At the r2SCAN+rVV10 level, the etch step *AlF + HF(g) → *AlF-F + H (on 1 N) (HF splitting its H-F bond) on AlN(0001), with three F for every four top Al atoms (initial-state bond distances from one N at the site to Al: 1.91, 1.91, 1.91 and 1.91 Å, surface cell of 1.00 nm²) (remark: the polar slab has an unscreened field) shows a shift in the cell's outward dipole moment in the adsorbed-product state, referenced to the surface before the step of 0.06 e Å. At the r2SCAN+rVV10 level, the etch step (*O)3SiCl + HF(g) → (*O)2SiClF + *OH (HF breaking the Si-O back bond) on α-cristobalite SiO2(101) at a single-silanol coverage of 4.9 groups/nm² (1.63 nm² slab model) shows a shift in the cell's outward dipole moment in the adsorbed-product state, referenced to the surface before the step of 0.12 e Å. According to r2SCAN+rVV10, the etch step (*N)2(*NH)SiF + H2O(g) → (*N)2SiF(OH)···*NH2 (H2O adding across the Si-N back bond (to *NH); biaxially strained by +2%) on β-Si3N4(0001) with 6.0 NH2 and 6.0 NH per nm² (1.56 nm² cell) has a shift in the cell's outward dipole moment in the adsorbed-product state, referenced to the surface before the step of 0.07 e Å. According to r2SCAN+rVV10, a neutral Ga atom on Al's site in H-covered AlN(0001) (H on three top atoms in four, 1.00 nm² cell) has a change in the cell's outward dipole (with Ga in the top atomic layer (a covered site), from the slab with Ga in the fifth atomic layer) of 0.08 e Å, a change in the cell's outward dipole (with Ga in the top atomic layer (a threefold site), from the slab with Ga in the fifth atomic layer) of 0.01 e Å and a change in the cell's outward dipole (with Ga in the third atomic layer, from the slab with Ga in the fifth atomic layer) of 0.03 e Å. At the r2SCAN+rVV10 level, the reaction GaCH3(g) + H* → GaH(CH3)* (insertion in a surface bond) at a surface Si atom on H/Si(001)-(2×1) surface (lateral cell size 2.36 nm²) shows a change in the supercell dipole moment along the outward surface normal from the pre-reaction surface to the TS of 0.23 e Å, a net charge on the reacting Si atom from Hirshfeld population analysis of the transition state of 0.01 e, a net charge on the reacting H atom from Hirshfeld population analysis of the transition state of -0.11 e, a net charge on the reacting Ga atom from Hirshfeld population analysis of the transition state of 0.26 e and a change in the cell's outward dipole (with the products adsorbed, from the surface before the step) of 0.11 e Å. At the r2SCAN+rVV10 level, the reaction GaH(g) → GaH* (adsorption of a growth species) on clean GaN(11-20) slab (lateral cell size 1.14 nm²) shows a change in the cell's outward dipole (with the molecule adsorbed, from the slab before adsorption) of 0.15 e Å. According to r2SCAN+rVV10, the reaction GaCH3(g) → GaCH3* (adsorption of a growth species) on clean Si(001)-2×1, with its top layer of Ge (lateral cell size 2.36 nm²) has a change in the cell's outward dipole (with the molecule adsorbed, from the slab before adsorption) of 0.21 e Å. At the r2SCAN+rVV10 level, a neutral Sb atom on Si's site in H/Si(110) (lateral cell size 1.25 nm²) shows a change in the cell's outward dipole (with Sb in the top atomic layer, from the slab with Sb in the sixth atomic layer) of 0.49 e Å, a change in the cell's outward dipole (with Sb in the second atomic layer, from the slab with Sb in the sixth atomic layer) of 0.38 e Å, a change in the cell's outward dipole (with Sb in the third atomic layer, from the slab with Sb in the sixth atomic layer) of 0.25 e Å, a change in the cell's outward dipole (with Sb in the fourth atomic layer, from the slab with Sb in the sixth atomic layer) of 0.15 e Å and a change in the cell's outward dipole (with Sb in the top atomic layer, without that site's H, from the slab with Sb in the sixth atomic layer) of 0.06 e Å. According to r2SCAN+rVV10, the etch step (*Ge)GeF3 + H2O(g) → *GeH + GeF3(OH)(g) (H2O breaking the last Ge-Ge back bond; once the site has reacted with 2 HF) on H-terminated Ge(100)-(2×1) (one H per dimer atom) (1.28 nm² slab model) (remark: may include the relief of strain in an etched pit) has an outward surface dipole change per cell from before to after the step, with any gas-phase product removed of 0.38 e Å. According to r2SCAN+rVV10, the reaction H(g) + NH2* → NH* + H2(g) (abstraction by a radical) at a surface C atom on otherwise H-terminated 4H-SiC(000-1) (one C neighbour carrying H, 0.98 nm² slab cell) has an outward dipole moment change Δμ per cell after the reaction step, relative to the surface before it, excluding any gas-phase product of -0.18 e Å. According to r2SCAN+rVV10, a neutral Si atom on Al's site in clean AlN(11-20) slab (lateral cell size 1.07 nm²) (remark: includes a rearrangement of the surface; the reference has a trapped carrier, so it depends on that one's depth) has a change in the cell's outward dipole (with Si in the fourth atomic layer, from the slab with Si in the fifth atomic layer) of 0.19 e Å.